Calculated properties

Task: estimate the SevenNet-0 (machine-learned potential) result for orthorhombic TbPdC2 (Amm2, orthorhombic).
Answer: mean atomic volume 13.9 Å³/atom

Q: What does DFT-PBEsol give for cubic CrPd12 (Im-3, cubic) (remark: not the ground state)?
A: The elastic tensor component C44 is 45.65 GPa, the largest atomic spin magnetic moment is 1.613 Bohr magnetons, the VRH Poisson's ratio is 0.366, the v_L (polycrystal) is 4.729 km s⁻¹, the v_t (polycrystal) is 2.172 km s⁻¹ and the Debye temperature from elastic wave velocities is 296.9 K.

Task: estimate the TM result for tetragonal ZrNiPdSi2 (I-4m2, tetragonal).
Answer: DOS within ~0.2 eV of E_F 0.614 states/eV per atom

Q: What does HSE06+D3(BJ) give for monoclinic C7H5IO2 (P2_1, monoclinic) (3 GPa)?
A: The calculated direct band gap is 2.714 eV and the reciprocal of the direction-averaged inverse hole effective mass is 1.208 mₑ.

Q: What does DFT-HSE06 give for Cd5Hg2S7 (R3m)?
A: The mean atomic volume is 25.7 Å³/atom.

Q: What does DFT-r2SCAN give for triclinic Si24H56BiI9N4 (P-1, triclinic)?
A: The formation energy is -0.13 eV per atom.

Task: estimate the DFT-r2SCAN result for monoclinic Li2SrCaMg2Si2N6 (C2, monoclinic).
Answer: reciprocal of the direction-averaged inverse hole effective mass 1.403 mₑ

Task: estimate the MACE-MPA-0 (machine-learned potential) result for WMn2AlB4 (Pmmm).
Answer: shear modulus (VRH average) 146.7 GPa, VRH Young's modulus 364.9 GPa, VRH Poisson's ratio 0.243, v_L (polycrystal) 7.192 km s⁻¹, v_t (polycrystal) 4.189 km s⁻¹ and Debye temperature from elastic wave velocities 664.3 K

Q: What does GW (G0W0 from r2SCAN) give for rhombohedral Ag7Zr6F31 (R-3, rhombohedral) (uniaxial ε_[11-20] = +1%, ε_⊥ = 0)?
A: The calculated bandgap is 5.86 eV.

Q: What does MS0 give for trigonal Mo3Se2Te4 (P3m1, trigonal)?
A: The calculated direct band gap is 0.333 eV.

Q: What does DFT (LDA) give for Mo2WGa3O12 (C2/m)?
A: The DOS within ~0.4 eV of E_F is 0.158 states/eV per atom.

Task: estimate the DFT-r2SCAN result for RbGaHf2O6 (P4/mmm) (+4.5% biaxial strain in the (110) plane).
Answer: out-of-plane strain normal to (110) -2.332 %

Q: What does DFT-HSE06 give for hexagonal Zr3PtNiCuAl3 (P-6, hexagonal)?
A: The formation energy is -0.80 eV per atom.

Task: estimate the DFT-HSE06 result for MnAuCoGe (F-43m) (remark: without LO-TO splitting).
Answer: maximum zone-center phonon frequency (no LO-TO splitting) 200 cm⁻¹

Task: estimate the PET-OMAD-S (machine-learned potential) result for orthorhombic PtPdHgIn (Pmmm, orthorhombic).
Answer: bulk modulus B_0 147 GPa

Task: estimate the rSCAN result for cubic CoFeAs (F-43m, cubic).
Answer: DOS within ~0.2 eV of E_F 1.388 states/eV per atom, Fermi-surface average of v_F 2.737 10⁵ m/s, spin polarization ratio near the Fermi energy -50.60 % and largest atomic spin magnetic moment 2.555 Bohr magnetons

Q: What does DFT-PBEsol give for orthorhombic NbPd2 (Immm, orthorhombic)?
A: The a-axis lattice constant is 2.805 Å, the unit cell dimension b is 3.906 Å, the c-axis lattice parameter is 8.344 Å, the volumetric mass density is 11.11 g/cm³ and the ⟨d_NN⟩ is 2.775 Å.

Q: What does PET-OMat-S (machine-learned potential) give for monoclinic MnCuSi2 (P2_1, monoclinic)?
A: The mean atomic volume is 11.8 Å³/atom.

Task: estimate the SOGGA result for orthorhombic NbNi2 (Immm, orthorhombic).
Answer: mean atomic volume 12.5 Å³/atom

Task: estimate the DFT-PBEsol result for orthorhombic LaTiNO2 (I2_12_12_1, orthorhombic) (+3% biaxial strain parallel to (001), zero out-of-plane strain) (remark: doubtful).
Answer: reciprocal of the direction-averaged inverse hole effective mass 1.003 mₑ

Q: What does GW (G0W0 from PBE) give for orthorhombic InAl3P3Sb (Pmm2, orthorhombic) (-1% uniaxial deformation along [001])?
A: The calculated direct band gap is 1.565 eV.

Q: What does DFT-r2SCAN give for rhombohedral PbSnO3 (R-3, rhombohedral) (using the CaSnO3 cell parameters)?
A: The elastic tensor component C11 is 280.1 GPa, the elastic tensor component C12 is 184.8 GPa, the elastic tensor component C13 is 71.97 GPa, the elastic tensor component C33 is -19.18 GPa and the elastic tensor component C44 is 39.28 GPa.

Task: estimate the r2SCAN+D3(BJ) result for orthorhombic O (Cmcm, orthorhombic) (initial space group Cmcm).
Answer: bulk modulus B_0 16 GPa
Experiment gives O2 (solid) a bulk modulus of 3.6 GPa (7 K).

Task: estimate the DFT-PBEsol result for Pt2Pb5 (R-3m).
Answer: elastic tensor component C33 79.46 GPa, elastic tensor component C44 25.14 GPa, VRH Poisson's ratio 0.386, v_L (polycrystal) 2.694 km s⁻¹, v_t (polycrystal) 1.160 km s⁻¹ and Debye temperature from elastic wave velocities 131.2 K